- K<sub>3</sub>Y<sub>3</sub>AgMg<sub>3</sub>CdAlSe<sub>5</sub>S<sub>7</sub> (P1, triclinic): HSE06 calculated band gap with spin-orbit coupling 2.78 eV